{"compound": "intermetallic TiPdZnAl", "space_group": "F4̄3m, cubic", "system": "Pd_Zn⁰, 32-atom cell, from the pure elements", "method": "HSE06", "remark": "doubtful: it includes the strain energy of another functional's geometry", "E_f [eV]": -1.63}
{"compound": "LaIrSb (lanthanum iridium antimonide)", "space_group": "P31m, trigonal", "system": "Sb_Ir⁰ (next to 6 La and 3 Sb), 27-atom cell, from the pure elements", "method": "OFR2", "remark": "doubtful: it includes the strain energy of another functional's geometry", "E_f [eV]": 0.90}
{"compound": "Y₆RuI₁₀ (yttrium ruthenium iodide)", "space_group": "P1̄, triclinic", "system": "Yᵢ⁰, 34-atom cell, from the pure elements", "method": "rMS-RPBEl", "remark": "doubtful: it includes the strain energy of another functional's geometry", "E_f [eV]": 0.87}
{"compound": "HfNb2WN4", "space_group": "P-6m2", "system": "neutral N interstitial, 32-atom cell, from the pure elements", "method": "LAK", "remark": "doubtful: it includes the strain energy of another functional's geometry", "E_f [eV]": 3.19}
{"compound": "Pb2CdSnS4", "space_group": "Pmm2", "system": "neutral Sn-on-Pb antisite (site 2 of 2), 32-atom cell, from the pure elements", "method": "MS-PBEl", "remark": "doubtful: it includes the strain energy of another functional's geometry", "E_f [eV]": 0.34}
{"compound": "Ga₆Al₂NP₇", "space_group": "Pm, monoclinic", "system": "V_P⁰ (site 5 of 7), 32-atom cell, from the pure elements", "method": "r2SCAN+D4", "E_f [eV]": 3.56}
{"compound": "intermetallic Ni₂AgAl₃", "space_group": "P3m1, trigonal", "system": "Ni_Ag⁰, 24-atom cell, from the pure elements", "method": "SCAN", "remark": "doubtful: it includes the strain energy of another functional's geometry", "E_f [eV]": -0.02}
{"compound": "Ti₄V₃C₂N₅", "space_group": "P1̄, triclinic", "system": "v_Ti⁰ (site 1 of 2), 28-atom cell, from the pure elements", "method": "PBEsol", "E_f [eV]": 4.09}
{"compound": "AgVF₆ (silver vanadium fluoride)", "space_group": "R3̄, rhombohedral", "system": "v_Ag⁰, 32-atom cell, from the pure elements", "method": "WC", "remark": "doubtful: it includes the strain energy of another functional's geometry", "E_f [eV]": 1.26}
{"compound": "ordered In₀.₆Al₀.₄N", "space_group": "R3̄m, rhombohedral", "system": "In_Al⁰, 70-atom cell, from the pure elements", "method": "PBEsol", "E_f [eV]": 2.97}
{"compound": "intermetallic La₂AgGa₂", "space_group": "C2/m, monoclinic", "system": "V_Ga⁰ (9-fold site), 30-atom cell, from the pure elements", "method": "SevenNet-0 (machine-learned potential)", "E_f [eV]": 1.58}
{"compound": "Ga₂Al₃BN₆", "space_group": "R3, rhombohedral", "system": "Al_B⁰, 48-atom cell, from the pure elements", "method": "r2SCAN+D4", "E_f [eV]": -1.79}
{"compound": "ordered Ga₀.₈₇₅Al₀.₁₂₅Sb", "space_group": "Pmm2, orthorhombic", "system": "V_Ga⁰ (site 2 of 5), 32-atom cell, from the pure elements", "method": "HSE06", "remark": "doubtful: it includes the strain energy of another functional's geometry", "E_f [eV]": 2.88}
{"compound": "intermetallic W₂Mo₅", "space_group": "I4/mmm, tetragonal", "system": "W_Mo⁰ (next to 8 W), 35-atom cell, W-rich", "method": "HSE06", "remark": "doubtful: it includes the strain energy of another functional's geometry", "E_f [eV]": 0.04}
{"compound": "ZrPt2Si2", "space_group": "P4/nmm", "system": "neutral Zr interstitial, 40-atom cell, from the pure elements", "method": "PBEsol", "E_f [eV]": 3.47}
{"compound": "intermetallic Rh₈Pd", "space_group": "I4/mmm, tetragonal", "system": "V_Rh⁰ (next to 1 Pd and 11 Rh), 27-atom cell, Rh-rich", "method": "PET-MAD-S 1.6 (machine-learned potential)", "E_f [eV]": 1.99}
{"compound": "Co7NiB8", "space_group": "Pm", "system": "neutral O interstitial, 32-atom cell, from the pure elements", "method": "HSE06", "remark": "doubtful: it includes the strain energy of another functional's geometry", "E_f [eV]": 3.72}
{"compound": "Nb₃Mn₈Si (niobium manganese silicide)", "space_group": "P3m1, trigonal", "system": "V_Mn⁰ (next to 6 Mn), 36-atom cell, from the pure elements", "method": "r2SCAN+rVV10", "remark": "doubtful", "E_f [eV]": 1.13}
{"compound": "Ga4P2AsSb", "space_group": "Pm", "system": "neutral Ga vacancy (next to 3 P and 1 Sb), 32-atom cell, from the pure elements", "method": "mBEEF", "remark": "doubtful: it includes the strain energy of another functional's geometry", "E_f [eV]": 2.96}
{"compound": "TaWMo₂N₄ (tantalum tungsten molybdenum nitride)", "space_group": "C2, monoclinic", "system": "Nᵢ⁰, 24-atom cell, from the pure elements", "method": "PBEsol", "E_f [eV]": 2.82}
{"compound": "intermetallic Nb₁₂MoAl₃", "space_group": "Pmmm, orthorhombic", "system": "V_Al⁰ (site 1 of 2), 32-atom cell, from the pure elements", "method": "PBEsol", "E_f [eV]": 4.25}
{"compound": "Pb₇Se₆Te", "space_group": "R3̄m, rhombohedral", "system": "V_Pb⁰ (site 1 of 4), 42-atom cell, from the pure elements", "method": "optB88-vdW", "remark": "doubtful: it includes the strain energy of another functional's geometry", "E_f [eV]": 2.28}
{"compound": "intermetallic Ti₃Nb₃Co₇", "space_group": "R3m, rhombohedral", "system": "V_Co⁰ (site 3 of 3), 52-atom cell, from the pure elements", "method": "PBEsol", "E_f [eV]": 2.43}
{"compound": "Sc₂FeAl₄Si₂ (scandium iron aluminum silicide)", "space_group": "I4/mmm, tetragonal", "system": "Arᵢ⁰, 36-atom cell, from the pure elements", "method": "PBEsol", "remark": "doubtful: it relaxed to a cell whose proportions differ from the given one's by over 8%", "E_f [eV]": 6.15}